compound; symmetry; experiment; functional; result
hexagonal iron borate (FeBO3); #194; -; r2SCAN+U; Curie–Weiss temperature -173 K
orthorhombic germanium dioxide (GeO2); #60; -; r²SCAN; energy separation ΔE to the next valence band 0.00 eV
monoclinic KNaMnI4; #11; -; r2SCAN+U+rVV10; "E_hull 43 meV/atom; ρ 3.83 g cm⁻³; formation energy per atom including spin-orbit coupling -1.209 eV atom⁻¹"
Sr3Ni2PuO9; P-3m1; -; r2SCAN+U; calculated band gap E_g 0.00 eV
SrAgIn; Imm2; -; r²SCAN; "small-sphere absorption in water over the 400–700 nm range 25 μm²/μm³; small-sphere absorption in water over the 700–1350 nm range 4.5 μm²/μm³"
trigonal CrFe3Sb4; #164; -; r²SCAN; "absolute value of the spin moment μ_S at the Cr site (SOC included) 3.30 Bohr magnetons; absolute value of the spin moment μ_S at the Fe site (SOC included) 2.51 Bohr magnetons"
tetragonal V4CoRh4; #139; -; r²SCAN; "lightness in the CIE L*a*b* color space 85; a* coordinate in CIELAB color space 1; colour coordinate b* -3; C* 3"
triclinic KGaSe3; #1; -; r2SCAN+rVV10; V/N 29.0 Å^3/atom
Sr2AgZn7; P-4m2; -; r²SCAN; DOS at E_F 0.51 per eV per atom
monoclinic Ba6Se3I2; #12; -; r2SCAN+rVV10; density of states at the Fermi level with spin-orbit coupling 0.51 per eV per atom
tetragonal Ba2SrSb2; #127; -; r2SCAN+rVV10; "5d-projected local density of states at the Fermi level per eV per barium atom 0.038; 4d-projected local density of states at the Fermi level per eV per strontium atom 0.085; 5s-projected local density of states at the Fermi level per eV per antimony atom 0.001; 5p-projected local density of states at the Fermi level per eV per antimony atom 0.091"
tetragonal CaLaPd5As2; #123; -; r²SCAN; DOS at E_F 0.22 per eV per atom
orthorhombic Ca3Zn4Si4; #71; -; r²SCAN; DOS at E_F 0.14 per eV per atom
rhombohedral Co2Fe3Cr(PO4)6; #146; -; r2SCAN+U; "E_hull 41 meV/atom; ρ 3.51 g cm⁻³"
orthorhombic Ba2MnS3; #63; -; r2SCAN+rVV10; net magnetization 0.00 Bohr magnetons per atom
tetragonal Sc4Co3Al16; #123; -; r²SCAN; "average QTAIM charge of Sc 1.36 e; average QTAIM charge of Co -3.99 e; average QTAIM charge of Al 0.41 e"
C3H2N6O2; P212121; -; r2SCAN+rVV10; "m_h* (∥ a) 36 m₀; hole effective mass along [010] 37 m₀"
orthorhombic Bi24V2O41; #16; -; r²SCAN; "electron occupation of the 6s subshell per bismuth atom 1.7; occupied Bi 6s band centre relative to the VBM -8.82 eV; electron occupation of the 6p subshell per bismuth atom 1.4; occupied Bi 6p band centre relative to the VBM -4.02 eV; electron occupation of the 3d subshell per vanadium atom 3.0; occupied V 3d band centre relative to the VBM -3.99 eV"
orthorhombic gallium(III) telluride (Ga2Te3); #44; Ga2Te3 (F-43m): band gap = 1.3 eV; GW (G0W0 from r2SCAN); "calculated E_g^dir 1.42 eV; QP renormalization factor Z_VBM 0.76; QP weight at the CBM 0.78; calculated band gap including spin-orbit coupling 1.20 eV; calculated direct band gap with SOC 1.33 eV"
hexagonal Ti2Mn3Al; #194; -; r²SCAN; "electron occupation of the 3d subshell per titanium atom 2.9; titanium 3d band centre (filled states only, Fermi level at zero) -1.30 eV; electron occupation of the 3d subshell per manganese atom 5.7; manganese 3d band centre (filled states only, Fermi level at zero) -2.68 eV; electron occupation of the 3p subshell per aluminum atom 2.8; aluminum 3p band centre (filled states only, Fermi level at zero) -2.91 eV"
Na3CuAs3; C2/m; -; r²SCAN; "ε_2^inter(0.5 eV) 15; ε_2^inter(0.75 eV) 9.4; ε_2^inter(1 eV) 4.3; ε_2^inter(1.25 eV) 2.7; ε_2^inter(1.5 eV) 3.8; ε_2^inter(2 eV) 8.9"
Na2ThF6; P321; -; r²SCAN; "B/G ratio 1.98; speed of longitudinal sound waves 4.17 km/s; shear wave velocity 2.29 km/s; Debye-averaged speed of sound 2.56 km/s; Debye characteristic temperature 323 K; κ_ph,min 0.88 W m⁻¹ K⁻¹"
cubic RhTeS; #198; -; HSE06; calculated band gap E_g 0.00 eV
cubic La6Mg23Ru; #225; -; r²SCAN; bulk modulus B_0 40 GPa
orthorhombic CaLaIr2Al; #44; -; r²SCAN; "nearest-neighbour bond length d(Ir–Al) 2.52 Å; nearest-neighbour bond length d(La–Ir) 3.02 Å; nearest-neighbour bond length d(Ca–Ir) 3.07 Å"
tetragonal MgAuZn2; #119; -; r²SCAN; "bare conduction-electron plasma energy E_p 7.65 eV; minimum unscreened plasma energy over polarizations 6.88 eV; lowest plasmon energy 10.83 eV; plasmonic figure of merit −ε′/ε″ at 633 nm 1.2; solar absorptance α_s (opaque) 18 %; luminous transmittance T_lum for a 10 nm thin film 16 %"
orthorhombic Mg6NiFeO8; #47; -; r2SCAN+U; "dE_g/dP 2.4 meV/GPa; calculated V(dE_g/dV) -0.42 eV; logarithmic volume derivative of the magnetic moment 0.10; bulk modulus B 173 GPa"
tetragonal Ti2CuAs3; #115; -; r²SCAN; "principal EFG component V_zz at the Ti site 1.54 ×10²¹ V/m²; asymmetry parameter of the electric field gradient at Ti 0.69; unsigned quadrupole coupling constant (QCC) of Ti 9.18 MHz; highest NQR transition frequency for Ti 1.87 MHz; principal EFG component V_zz at the Cu site 3.67 ×10²¹ V/m²; asymmetry parameter of the electric field gradient at Cu 0.00"
tetragonal YPt9Al2; #123; -; r²SCAN; DOS at E_F 0.62 per eV per atom
MgNiO3; Pnma; -; r2SCAN + spin-orbit coupling; r2SCAN+SOC band gap 0.26 eV
monoclinic FeV2Te4; #12; -; r²SCAN; "electron occupation of the 5p subshell per tellurium atom 4.5; tellurium 5p band centre (filled states only, Fermi level at zero) -3.37 eV"
trigonal K3Mg2NiF9; #164; -; r2SCAN+U; electron mass m* in the basal (ab) plane 18 m₀